First-principles data

DFT-r2SCAN gives Hf<sub>Ti</sub> in TiV<sub>7</sub> [R-3m] (1/4 substitution) (remark: doubtful: it includes the strain energy of another functional's geometry) a ΔE<sub>sub</sub> of 0.5 eV.
TPSS predicts that Ge substituting for Ta in wolframite InTaO4 [P2/c] (1 in 4) (remark: doubtful: it includes the strain energy of another functional's geometry) has a ΔE<sub>sub</sub> of 6.6 eV.
MACE-MPA-0 (machine-learned potential) gives Fe substituting for Ni in HfCoNiIn [F-43m] (1 in 8) a ΔE<sub>sub</sub> of 0.6 eV.
PBEsol+D3(BJ) predicts that In<sub>Al</sub> in dialuminum triselenide (Al<sub>2</sub>Se<sub>3</sub>) [I4<sub>1</sub>md] (1/16 substitution) (remark: doubtful: it includes the strain energy of another functional's geometry) has a ΔE<sub>sub</sub> of 0.8 eV.
DFT-r2SCAN gives Bi<sub>Sb</sub> in Ni<sub>2</sub>Sn<sub>2</sub>Sb [P-1] (1/6 substitution) a ΔE<sub>sub</sub> of 0.5 eV.
r2SCAN+rVV10 predicts that Ta<sub>Nb</sub> (site 1 of 2) in ZrNb<sub>2</sub>MoS<sub>8</sub> [P3m1] (1/6 substitution) (remark: doubtful: it includes the strain energy of another functional's geometry) has a ΔE<sub>sub</sub> of -0.3 eV.
DFT (LDA) gives Bi<sub>S</sub> (3-fold site) in a sheet of discandium trisulfide (Sc<sub>2</sub>S<sub>3</sub>) (1/21 substitution) (remark: doubtful: it includes the strain energy of another functional's geometry) a ΔE<sub>sub</sub> of 4.0 eV.
PET-OMat-S (machine-learned potential) gives Zn<sub>Cd</sub> in CdHg<sub>3</sub>STe<sub>3</sub> [Amm2] (1/4 substitution) a ΔE<sub>sub</sub> of 0.2 eV.